trigonal ordered Cd0.5Zn0.5Te [P3m1], Vac(Te)[0] defect (next to 3 Cd and 1 Zn), simulation box of 36 atoms
functional: HSE06@PBE
theoretical widest gap in the density of states around EF: 1.728 eV
theoretical E_gap (HOMO-LUMO): 1.728 eV

tetragonal Bi2O2Se [I4/mmm], (101) facet, film 11.2 angstroms in thickness
functional: PBE0@PBE
electron affinity χ: 2.78 eV